Calculated properties

Within harmonic transition-state theory on optB88-vdW//rev-vdW-DF2, the elementary step CH3CCH* → CH3CC* + H* at the Si/Ti-terminated (0001) surface of Ti5Si3 (remark: the same calculation in rev-vdW-DF2 missed its lab check on barriers; the program warned about an electronic state) is found to have a log10 of the forward rate constant in s⁻¹ (200 °C) of 2.7, a log10 of the forward rate constant in s⁻¹ (300 °C) of 4.7, a log10 of the forward rate constant in s⁻¹ (400 °C) of 6.1, a log10 of the backward rate constant in s⁻¹ (300 °C, per site at unit coverages) of -1.5 and a log10 of the reaction probability per collision from the gas (300 °C) of 0.0.

Within transition-state theory on r²SCAN+rVV10, one H2 molecule in amorphous Zr2Al2O7 network (at one cell's bottleneck, in a ring of 2 Al, 3 Zr and 5 O atoms, centred 1.23 Å from the nearest atom of the undisturbed glass, closest contact H to O 1.71 Å) (remark: not checked against measurements; a learned potential made the glass; bonds of the glass change; for the intact gas, which may also react with the glass; one of the path's saddles is unconfirmed, so the barrier may be too low; a lower path may be missing; uncertain by an order of magnitude or more; a real film may be far more permeable) is found to have a log10 of the permeability in mol/(m s Pa) (that cell's, dilute gas, 25 °C) of -53.9, a log10 of the permeability in mol/(m s Pa) (that cell's, dilute gas, 200 °C) of -39.0 and a log10 of the permeability in mol/(m s Pa) (that cell's, dilute gas, 400 °C) of -31.5.

Within BEEF-vdW on rescaled rev-vdW-DF2 geometries, substitutional Nb at the Si site 1.9 Å below the Co/Si-terminated CoSi2(110) surface (remark: the same calculation in rev-vdW-DF2 missed its lab check on pure metals) is found to have a substitution energy (Nb taken from solid Nb, Si returned to solid Si) of 0.30 eV and a segregation energy (from the like site 3.8 Å deep, negative if this site is favored) of -0.19 eV.

Within r²SCAN-D4/SMD//B3LYP-D4, HF2⁻-induced Ge–Ge cleavage of Ge(GeH3)(OH)2-GeH3 in water (cluster model for Ge) (1 additional explicit water molecule(s), etchant 1 mol/L, associative pathway) (remark: this method missed its lab check; with so few waters the barrier may be far off; ωB97M-V's barriers for Ge and SiGe are far above those from measured etch rates) is found to have a Gibbs energy barrier at 25 °C (largest rise from the reactants or any minimum reached first) of 105.7 kJ/mol and a log10 of the Eyring rate per bond in s⁻¹ (25 °C, 1 mol/L of etchant) of -5.7.

N on the Ga site (N_{Ga}) in wurtzite gallium nitride (charge -2, spin 1, about C1 symmetry, nucleus: N with 1 N at 1.27 Å and 2 Ga at 1.91 to 1.92 Å, 1.27 Å from the atom with the most spin) was studied in HSE06 (remark: the state is in doubt; the ground state is unsure), where its isotropic ¹⁴N hyperfine coupling a equals 8.94 MHz, its axial ¹⁴N hyperfine coupling b (A∥ = a + 2b) equals 9.09 MHz, its quadrupole coupling eQVzz/h of ¹⁴N equals -1.51 MHz, its field-gradient asymmetry η equals 0.78, its net spin on the atom (in its Voronoi cell) equals 0.566 electrons and its net s spin on the atom (in its PAW sphere) equals 0.012 electrons.

Within ωB97M-V/C-PCM//B3LYP-D4, Zn–Te bond cleavage in Zn(OH)(H2O)2-TeH (a cluster model of ZnTe) by HF in aqueous solution (3 additional explicit H₂O, etchant at 1 mol L⁻¹, path starting with binding of the new group at the metal center) (remark: this method missed its lab check; a structure keeps a stray imaginary mode; includes the metal's uptake of water; the metal may hold too few waters) is found to have a Gibbs energy of the second transition state relative to the separated reactants (Zn-Te breaks, 25 °C) of 4.6 kJ/mol.

One NH3 molecule in amorphous Si4O5N2 network (at one cell's bottleneck, in a ring of 7 Si, 3 N and 4 O atoms, centred 1.95 Å from the nearest atom of the undisturbed glass, closest contact H to O 2.32 Å) was studied in transition-state theory on r²SCAN+rVV10 (remark: not checked against measurements; a learned potential made the glass; uncertain by an order of magnitude or more; a real film may be far more permeable), where its log10 of the permeability in mol/(m s Pa) (that cell's, dilute gas, 200 °C) equals -22.3, its log10 of the permeability in mol/(m s Pa) (that cell's, dilute gas, 400 °C) equals -20.1 and its log10 of the permeability in mol/(m s Pa) (that cell's, dilute gas, 900 °C) equals -17.7.

A surface Zr atom (bonded to 6 O, and to O of the adsorbate; 1.4 Å below the adsorbate-free surface's top heavy atom; one of 2 alike) beside intact adsorbed O3 on bare monoclinic ZrO2(-111) (coverage 0.75 per nm²) was studied in r²SCAN ΔSCF on r²SCAN+rVV10 geometries (remark: its lab check passed, but had no case like this; its calibration, in a metal, may not carry over; less sure for a transition metal in a compound), where its core-level Zr 3d5/2 binding energy (from the vacuum level of the adsorbate-free surface, calibrated to one measured line) equals 186.70 eV.

Within HSE06 on r²SCAN geometries, a Ga atom (bonded to 5 O; 3.59 Å from the defect) at an O vacancy holding one H (charge +1; as H on metal; the missing O was bonded to 3 Ga; nearest metals Ga at 1.8 Å, Ga at 2.0 Å, Ga at 2.1 Å, Ga at 3.1 Å and Ga at 3.6 Å) in amorphous In-Ga oxide (In:Ga = 1:5) (remark: such values missed their lab check; a learned potential made the glass) is found to have a quadrupole coupling C_Q of ⁷¹Ga of 27.6 MHz.

Within HSE06 on r²SCAN geometries, GaN (P63mc) with Sc on 6.25% of the Ga sites (2.7×10²¹ cm⁻³) (periodic array of neutral dopants, at the undoped r2SCAN lattice, no spin-orbit coupling) (remark: this method missed its lab check) is found to have a computed change in the band gap on doping (between the host-like band edges) of 0.198 eV.

The band of the Si-O stretch of OH bonded to Si (2 modes per cell) at the reacting site before the step O-Ru(EtCp)* + N2H4 → O-Ru(NHNH2)* + EtCpH (earlier: Ru(EtCp)(dmpd) binds at O-H and loses dmpd as Hdmpd; dmpd = 2,4-dimethylpentadienyl) on alpha-cristobalite SiO2 (101) surface carrying 4.9 × 10¹⁴ single silanols/cm² (cell area 1.6 nm²) was studied in PBEsol (remark: not checked against measurements; another conformer than in r2SCAN+rVV10; rough, from few k-points), where its infrared intensity (per cell, summed over both in-plane directions) equals 360 km/mol.

Within DD-PBE0 on HSE06 geometries, the Hf-Hf pair (Hf_{Al}–Hf_{Al}) in w-aluminum nitride (charge +1, spin 1/2, about Cs symmetry, nucleus: Al with 4 N at 1.88 to 1.90 Å, 5.34 Å from the atom with the most spin) is found to have a quadrupole coupling eQVzz/h of ²⁷Al of 1.65 MHz and a net spin on the atom (in its Voronoi cell) of 0.004 electrons.

Within RPBE ΔSCF on r²SCAN+rVV10 geometries, a C atom (in C2H6N; bonded to 3 H and N; one of 2 alike) of reacted Sn(NMe2)4 (split into C6H18N3Sn (on Cu) and C2H6N (on Cu)) on uncovered (111) face of copper (θ = 0.67 nm⁻²) (remark: its lab check passed, but had no case like this; other products may be lower) is found to have a core-level C 1s binding energy (from the Fermi level, calibrated to one measured line) of 284.96 eV.

gaseous Mg(NH2)2 (name: diamidomagnesium) was studied in binary-encounter-Bethe (BEB) theory on G0W0 levels//ωB97X-D3(BJ) (remark: not checked against measurements), where its electron-impact ionization rate coefficient (Maxwellian electrons, kT = 2 eV) equals 5e-16 m³/s, its electron-impact ionization rate coefficient (Maxwellian electrons, kT = 3 eV) equals 3.2e-15 m³/s, its electron-impact ionization rate coefficient (Maxwellian electrons, kT = 5 eV) equals 1.7e-14 m³/s and its electron-impact ionization rate coefficient (Maxwellian electrons, kT = 10 eV) equals 7.3e-14 m³/s.

The Al-B pair (Al_{Si}–B_{C}) in 3C-silicon carbide (F-43m, cubic) (lowest-energy configuration for each charge state) was studied in HSE06 (remark: not checked against measurements), where its lowest principal value of the elastic dipole (positive if it expands the crystal) (charge 0) equals 2.5 eV, its middle principal value of the elastic dipole (positive if it expands the crystal) (charge 0) equals 16.9 eV and its highest principal value of the elastic dipole (positive if it expands the crystal) (charge 0) equals 16.9 eV.

Within HISS, the C-Ge pair (C_{Si}–Ge_{Si}) in beta-silicon nitride (P63/m, hexagonal) (total spin moment of 0 μB in the -2 charge state and 1 μB in the -3 charge state, with a metastable structure in the -2 charge state) (remark: one charge is never the lowest (negative U); one vibration describes it poorly; the carrier changes its orbital on the way; such barriers missed their lab check, and real ones can be far lower) is found to have a classical capture barrier from the configuration-coordinate curves (electron capture at charge -2) of 0.97 eV.

Within r²SCAN ΔSCF on r²SCAN+rVV10 geometries, an F atom (bonded to B, and to Hf of the surface; one of 2 alike) of intact adsorbed BF3 on bare monoclinic HfO2(-111) (coverage 0.76 per nm²) (remark: its lab check passed, but had no case like this) is found to have a core-level F 1s binding energy (from the vacuum level of the adsorbate-free surface, calibrated to one measured line) of 691.41 eV.

Ag incorporated on the Ga sublattice (Ag_{Ga}) in cubic gallium arsenide (charge -1, spin 1/2, about C1 symmetry, nucleus: Ag with 4 As at 2.51 to 2.55 Å, part of the defect, 2.55 Å from the atom with the most spin) was studied in r²SCAN on HSE06 geometries (remark: sensitive to the k-mesh), where its net spin on the atom (in its Voronoi cell) equals 0.131 electrons.

polar orthorhombic HfO2 (space group 29) with cation-site Gd at 6.25% and compensating O vacancies on 1.56% of the O sublattice ((001) film, εxx = εyy = -2%, single SQS cell (Hf30Gd2O63), lowest unconstrained switching pathway found, 32 f.u. switched) was studied in HSE06 on r²SCAN+rVV10 geometries (remark: 4f levels left out), where its computed band gap (at the transition state) equals 5.1 eV.

Within r²SCAN-D4/SMD//B3LYP-D4, the aqueous cleavage of the V-O bond of VO(OH)2-OVO(OH)2 (a cluster model of V2O5) by F⁻ (3 further explicit waters, etchant at 1 mol/L, a path on which the metal first binds the new group) (remark: this method missed its lab check; includes the metal's uptake of water; the metal may hold too few waters; forms with a further bridge, which can be much lower, were left out) is found to have a Gibbs energy of the intermediate relative to the separated reactants (with the bond whole and a new group other than water on the metal, 25 °C) of -35.1 kJ/mol and a Gibbs energy of the product complex relative to the separated reactants (25 °C) of -15.5 kJ/mol.

Within HSE06 on r²SCAN geometries, an O atom (bonded to 1 In, 1 Ga and 1 Zn at 1.83 to 2.17 Å) in amorphous 1:3:2 indium-gallium-zinc oxide (pristine, quenched model 6) (remark: such values missed their lab check; a learned potential made the glass) is found to have a quadrupole coupling C_Q of ¹⁷O of 5.60 MHz.

Within TASK on r²SCAN geometries, the Ia-3 phase of In2O3 with hydrogen incorporated at 1.04% of its oxygen sites (4.8×10²⁰ dopants per cm³) (periodic dopants in charge state q = 0, undoped lattice parameters from r2SCAN, w/o SOC) (remark: not checked against measurements) is found to have a Fermi level above the conduction band edge of 0.707 eV.

Within r2SCAN, Zr incorporated on the Ta sublattice (Zr_{Ta}) in Ta2AlC (P63/mmc, hexagonal) (remark: not checked against measurements) is found to have a solution energy (against bulk Zr and bulk Ta) of -0.41 eV.

Within RPBE on r²SCAN+rVV10 geometries, a zero-bias junction of w-ZnO(0001) with V-terminated VN(111) on both sides (B1-phase VN strained in plane to the film's lattice parameters, 8 cation layers in the film, monodomain) (remark: the same calculation in HSE06 missed its lab check; an electrode reconstructed; an interface reacted; carriers spilled into the film in r2SCAN+rVV10, so barriers and fields reflect a pinned band edge, not the interface) is found to have an electron barrier (interface that the polarization points away from) of -1.04 eV, an electron barrier (interface that the polarization points toward) of 0.01 eV, a hole barrier (interface that the polarization points away from) of 1.95 eV and a hole barrier (interface that the polarization points toward) of 0.90 eV.

The Ga-vacancy pair (Ga_{In}–V_{In}) in bixbyite indium oxide (lowest-energy configuration for each charge state) was studied in HSE06 (remark: the supercell may bias an open shell's anisotropy; not checked against measurements), where its change in formation energy at a hydrostatic volume change of -1.5% (charge 0) equals -99 meV, its change in formation energy at a hydrostatic volume change of +1.5% (charge 0) equals 76 meV, its change in formation energy at -2% biaxial strain in the (001) plane in the most favourable orientation (charge 0) equals -217 meV, its change in formation energy at +2% biaxial strain in the (001) plane in the most favourable orientation (charge 0) equals 15 meV, its change in formation energy at -1% strain under uniaxial stress along [110] in the most favourable orientation (charge 0) equals -74 meV and its change in formation energy at +1% strain under uniaxial stress along [110] in the most favourable orientation (charge 0) equals -29 meV.

An In atom (neighbours O at 2.06, 2.09, 2.18, 2.20 and 2.23 Å; nearest metal Zn at 2.95 Å; 6.76 Å from the defect) at an O vacancy with one H 3.1 Å away (charge 0; as H on metal; the missing O was bonded to 1 In, 1 Ga and 1 Zn; the metals nearest to the vacant site are In at 1.7 Å, Zn at 2.2 Å, Zn at 3.2 Å, In at 3.4 Å and Ga at 3.4 Å) in InGaZnO4 in a low-density amorphous state at 4.75 g/cm³ was studied in HSE06 on r²SCAN geometries (remark: a learned potential made the glass; this form is never the stable one in HSE06), where its net s spin on the atom (in its PAW sphere) equals 0.001 electrons, its net p spin on the atom (in its PAW sphere) equals 0.000 electrons and its net d spin on the atom (in its PAW sphere) equals 0.000 electrons.

Within r²SCAN+rVV10, an antiparallel bilayer of H-WTe2 on SnS2 with its upper layer shifted 1/6 of the cell's long diagonal from AbC CbC stacking (sites lettered from the bottom, anions in capitals, strained to a common lattice, AbC AcA is at 1/3) (remark: not checked against measurements; rough, as the gap is nearly or fully closed) is found to have an energy relative to AbC AcA stacking of 56.26 meV per unit cell, an interlayer spacing between the facing atomic planes of 3.686 Å and an electrostatic potential step (vacuum above minus below) of 173.1 mV.

MeCp-precovered Rh(211) (1.7 ligands/nm²) with adsorbed N2H4 (surface cell area 1.78 nm²) was studied in optB88-vdW//rev-vdW-DF2 (remark: the same calculation in rev-vdW-DF2 missed its lab check on clean surfaces; the layer has a lower arrangement that the search missed), where its adsorption energy (negative if bound) equals -1.50 eV.

Au incorporated on the Ni sublattice (Au_{Ni}) in Ni2Al3 (P-3m1, trigonal) was studied in r2SCAN (remark: not checked against measurements), where its solution energy (against bulk Au and bulk Ni) equals 0.72 eV.

The reaction Sn-O + NH3 → Sn-NH2 + H-O of one molecule with one Sn-O bond in amorphous ZnSnO3 network (one representative 2.03 Å bond, the attacked tin having 6 O neighbours and the leaving O having 1 Zn and 2 Sn neighbours at 106° and 128° from the bond, pre-reaction complex) was studied in r²SCAN+rVV10 (remark: a learned potential made the glass; other bonds change too), where its distance from the attacked Sn to the leaving O equals 2.08 Å, its distance from the attacked Sn to the molecule's N equals 3.25 Å, its distance from the molecule's N to the transferred H equals 1.03 Å and its distance from the leaving O to the transferred H equals 2.58 Å.

The reaction Si-H* + Ta(NMe2)5 → Si-NMe2* + TaH(NMe2)4 (ligand's swap with surface hydrogen) on dimerized silicon (100)-(2×1) with one Si–H bond per dimer atom (1.18 nm² supercell) was studied in r²SCAN+rVV10, where its change in the cell's outward dipole (at the transition state, from the surface before the step) equals 0.78 e Å, its Hirshfeld charge of the reacting Si atom (at the transition state) equals 0.11 e, its Hirshfeld charge of the reacting H atom (at the transition state) equals -0.10 e, its Hirshfeld charge of the reacting Ta atom (at the transition state) equals 0.94 e, its Hirshfeld charge of the reacting N atom (at the transition state) equals -0.19 e and its change in the cell's outward dipole (after the step, with any gaseous product gone, from the surface before the step) equals 0.19 e Å.

a lone Si ad-atom directly on RuAl(110), with no layer in between was studied in transition-state theory on rev-vdW-DF2 (remark: the same calculation in r2SCAN+rVV10 missed its lab check on barriers), where its rate per path of hopping in the easiest direction (25 °C) equals 1.5e-08 s⁻¹, its rate per path of hopping in the easiest direction (100 °C) equals 0.00023 s⁻¹, its rate per path of hopping in the easiest direction (250 °C) equals 14 s⁻¹ and its rate per path of hopping in the easiest direction (400 °C) equals 6200 s⁻¹.